First-principles data

We ran ωB97X-D3(BJ) on the transition state for conversion of BCl₂F and HF into BClF₂ and HCl by homogeneous vapor-phase protonolysis (singlet PES) and found that its distance between the B and Cl atoms of the bond being broken is 2.02 angstrom, its Mayer bond index of the breaking B···Cl bond is 0.79, its distance between the H and F atoms of the bond being broken is 1.16 angstrom, its Mayer bond index of the breaking H···F bond is 0.43, its forming B–F bond length is 1.55 angstrom and its Mayer bond order between the bond-forming B and F atoms is 0.70.